Computed values

Within r2SCAN+rVV10, the reaction Ti-O + HCl → Ti-Cl + H-O of one molecule with one Ti-O bond in SrTiO3 with an amorphous structure (single Ti–O bond (1.79 Å) selected for a low-lying transition state, with the Ti under attack coordinated by 5 O and the leaving O coordinated by 2 Ti + 1 Sr, angles to the bond 106° and 157°, product state) (remark: a learned potential made the glass; other bonds change too; the molecule falls apart with no barrier; the attacked bond doesn't fully break) is found to have an interatomic distance from the attacked Ti center to the leaving-group O of 2.03 angstrom, a distance between the attacked Ti and the Cl of the molecule of 2.49 angstrom, a r(Cl_mol···H_transferred) of 2.39 angstrom and an internuclear distance r from the migrating H to the leaving-group O of 0.99 angstrom.

Within hybrid DFT (HSE06), the Nb–Zn complex (Nb_Sn–Zn_Sn) in cassiterite (tin dioxide) (charge 0, spin 1/2, about Cs symmetry, nucleus: Sn with 6 O at 2.04 to 2.09 Å, 4.82 Å from the atom with the most spin, mean of 2 alike) (remark: the isotropic part lacks core polarization) is found to have a smallest-magnitude ¹¹⁹Sn A-tensor principal component of 11.3 MHz, a ¹¹⁹Sn HFC tensor principal value (second largest in magnitude) of 13.8 MHz and a tin-119 hyperfine tensor eigenvalue with the largest absolute value of 13.9 MHz.

Within TASK, interstitial H near the interface of amorphous Al2O3 on SnO(001) (0.0 Å into the SnO from interface 1, bonded to 1 O at charge +1, bonded to 1 Sn at charge -1) (remark: one site in one model; one charge is only metastable; includes a wider rearrangement of the stack; the H stays a proton, with its electrons on the stack's own atoms; the same calculation in HSE06 missed its lab check) is found to have an E_t − E_v (+1/0), SnO of 0.72 eV.

Within r2SCAN+rVV10, the band of the Si-O stretch of OH bonded to Hf and Si (one mode per cell) at the reacting site before the step O-HfI3* + H → O-HfI2* + HI (earlier: HfI4 binds at O-H and loses I as HI) on low-cristobalite SiO2(101) (single-silanol coverage: 4.9 nm⁻²) (cell area 1.6 nm²) (remark: not checked against measurements; less sure, as it couples to atoms that were held) is found to have a surface-normal component of the infrared intensity per cell of 45 km/mol.

CH3CH(CH2)CH3 adlayer on the Al-terminated Ni2Al3 (10-11) facet (surface cell area 1.21 nm²) was studied in RPBE//rev-vdW-DF2 (remark: not checked against measurements; the surface itself rearranges; a forced packing, past saturation), where its adlayer formation energy per adsorbate at 7.4/nm², with gaseous CH4 and H2 as reference states equals 5.83 eV.

The Ca–In complex (Ca_Ga–In_Ga) in hexagonal gallium nitride (charge +1, spin 1, about Cs symmetry, nucleus: Ga with 4 N at 1.92 to 1.96 Å, 1.96 Å from the atom with the most spin, mean of 2 alike) was studied in DD-PBE0 on HSE06 geometries (remark: the isotropic part lacks core polarization), where its A_iso(⁶⁹Ga) equals -46.6 MHz and its anisotropic part (A∥ − a_iso)/2 of the ⁶⁹Ga hyperfine interaction equals 1.05 MHz.

Within HSE06 on r2SCAN geometries, an O atom (bonded to 3 Ga at 1.89 to 1.92 Å) (the higher in coupling of 2 such) in Ga-Zn-O in the amorphous phase (Ga:Zn at. ratio 5:1) (melt-quench model no. 5, without defects) (remark: such values missed their lab check; a learned potential made the glass) is found to have a NQCC C_Q for ¹⁷O of 6.41 MHz.

Ti diffusion along the Σ3 (112)[1-10] symmetric tilt grain boundary in fcc Rh was studied in DFT (PBEsol) (remark: the same calculation in r2SCAN missed its lab check), where its relative energy of substitutional Ti, referenced to the most stable Ti state there equals 0.00 eV, its energy of the Ti–vacancy complex on Rh sites above the most stable Ti configuration there equals 1.61 eV and its energy of interstitial or interstitialcy Ti above the most favourable Ti configuration there equals 2.51 eV.

A Ga atom (with a share of the trapped electrons; neighbours O at 1.82, 1.86 and 1.91 Å; nearest metal In at 2.63 Å; 1.71 Å from the defect) at an O vacancy (charge 0; the missing O was bonded to 2 In and 1 Ga; nearest metals In at 1.5 Å, Ga at 1.7 Å, Zn at 2.5 Å, In at 2.7 Å and Ga at 3.0 Å) in low-density amorphous InGaZnO4 (4.75 g/cm³) was studied in LAK ΔSCF on r2SCAN geometries (remark: not checked against measurements; a learned potential made the glass; includes a lasting rearrangement of the glass), where its core-electron binding energy shift ΔCEBE of Ga 2p from the Ga mean in the defect-free film equals -0.29 eV.

An In atom (bonded to 6 O at 2.12 to 2.30 Å) in amorphous In-Ga-Zn oxide (In:Ga:Zn = 3:1:1) (defect-free, quenched sample 8) was studied in HSE06 on r2SCAN geometries (remark: such values missed their lab check, which had only other elements; a learned potential made the glass), where its indium-115 quadrupolar coupling C_Q equals 234 MHz.

the reaction Ti(N(CH3)2)3(Cp)* → Ti(CH3NCH2)(N(CH3)2)2(Cp)* + H* on Si/Ti-terminated C54-TiSi2(131) (axes a < b < c) was studied in harmonic transition-state theory on optB88-vdW//rev-vdW-DF2 (remark: the same calculation in rev-vdW-DF2 missed its lab check on barriers; a bond is so stretched that an adsorbate may be little more than its pieces; the barrier may be too low, as DFT didn't follow the whole path), where its log10 of the site-normalized backward rate constant in s⁻¹ at unit coverages, 300 °C equals 2.1.

Within r2SCAN+rVV10, Mo_2 adsorbed on Si(100)-(2×1) with every dimer terminated as NH2–Si–Si–H and all NH2 ends on the same side of the row (lowest-energy structure found, surface reactions included) (remark: may include a change of the surface itself; an atom lies within the surface; the lowest form lies wholly beneath the top layer; it reacts with the surface, and a lower structure may well be missing) is found to have a closest contact with a surface Si atom of 2.46 angstrom.

Within optB88-vdW//rev-vdW-DF2, the reaction COH* → OH* + C* on Si-terminated ZrSi2(021) (axes c < a < b) (remark: not checked against measurements) is found to have a reaction energy with each species adsorbed separately of -2.11 eV.

Within ωB97M-V/SMD//B3LYP-D4, TS3 (Zr(OH)3-OZr(OH)3 + HF, Zr–O cleavage path, ZrO2 cluster model, aq.) (no further explicit waters, etchant at 1 mol/L, a path on which the metal first binds the new group; at this point: Zr-O breaks) is found to have a Wiberg bond index (WBI) for the Zr-O bond to the departing group of 0.03, a net atomic charge of the zirconium centre from intrinsic atomic orbitals of 1.86 e and an IAO partial charge of the leaving oxygen atom of -0.84 e.

the gas-phase protolysis Pt(MeCp)(CH3)(NH2)2 + NH3 → Pt(MeCp)(NH2)3 + CH4 was studied in transition-state theory with Eckart tunneling on PBE0-D3(BJ)//ωB97X-D3(BJ) (remark: the same calculation in ωB97M-V missed its lab check on rates), where its log10 of the high-pressure-limit rate constant (cm³ molecule⁻¹ s⁻¹) at 100 °C equals -38.8, its log10 of the high-pressure-limit rate constant (cm³ molecule⁻¹ s⁻¹) at 200 °C equals -33.8, its log10 of the high-pressure-limit rate constant (cm³ molecule⁻¹ s⁻¹) at 300 °C equals -30.4 and its log10 of the high-pressure-limit rate constant (cm³ molecule⁻¹ s⁻¹) at 400 °C equals -27.9.

Co50Ti50 as a non-crystalline solid (melt-quench structure, FM start, frozen ions, spin-up and spin-down conductivities added) was studied in PBEsol + Kubo-Greenwood (remark: this method missed its lab check on glasses; spin mixing could raise it; a learned potential made the glass), where its residual (temperature-independent) part of the resistivity equals 172 uOhm cm.